DFT results

According to r2SCAN with HSE06 band edges, Pt on Si's site in Si2CN4 (Aea2) has a ZPL (e⁻ capture at q = 0) of 3.45 eV, a relaxation energy for electron capture in charge state 0 of 0.68 eV, a mean phonon energy of the q → q − 1 electron-capture transition with q = 0 of 103 meV, a lower bound on the HR factor for electron capture at charge 0 of 6.6, a classical barrier for nonradiative electron capture in the 0 charge state of 2.81 eV and a PL band width W(300 K) for electron capture by the 0 state of 0.63 eV.